According to ωB97M(2)//PBE0-D3(BJ), the gas-phase reaction CoCl → Co + Cl has a bond dissociation enthalpy, ΔH_298 of 361.0 kJ/mol. At the ωB97M(2)//PBE0-D3(BJ) level, the gas-phase reaction Si(NH2)3(NMe2) → Si(NH2)2(NMe2) + NH2 (remark: not checked against measurements) shows a bond dissociation enthalpy, ΔH_298 of 477.3 kJ/mol. At the PBE0-D3(BJ) level, the gas-phase reaction VOI3 → VOI2 + I shows a bond dissociation enthalpy, ΔH_298 of 183.7 kJ/mol and an entropy of reaction at 298 K and 1 bar of 150 J/(mol K). At the ωB97M(2)//PBE0-D3(BJ) level, the gas-phase reaction TaCl(NMe2)4 → TaCl(NMe2)3 + NMe2 (remark: not checked against measurements) shows a bond dissociation enthalpy, ΔH_298 of 307.7 kJ/mol. At the PBE0-D3(BJ) level, the gas-phase reaction Nb(iBu)F4 → NbF4 + iBu (remark: not checked against measurements) shows a bond dissociation enthalpy, ΔH_298 of 215.8 kJ/mol and an entropy of reaction at 298 K and 1 bar of 189 J/(mol K). At the ωB97M-V//PBE0-D3(BJ) level, the gas-phase reaction Cr(CO)5(PF3) → Cr(CO)5 + PF3 (remark: this method missed its lab check) shows a bond dissociation enthalpy, ΔH_298 of 161.5 kJ/mol, a free energy change ΔG for the reaction at 298 K, 1 bar of 113 kJ/mol, a free energy change ΔG for the reaction at 500 K, 1 bar of 77 kJ/mol and a free energy change ΔG for the reaction at 700 K, 1 bar of 43 kJ/mol. According to CCSD(T)//PBE0-D3(BJ), the gas-phase reaction WCl5(NMe2) → WCl4(NMe2) + Cl has a bond dissociation enthalpy, ΔH_298 of 215.8 kJ/mol. According to PBE0-D3(BJ), the gas-phase reaction AlH2F → AlHF + H (remark: not checked against measurements) has a bond dissociation enthalpy, ΔH_298 of 332.9 kJ/mol and an entropy of reaction at 298 K and 1 bar of 120 J/(mol K).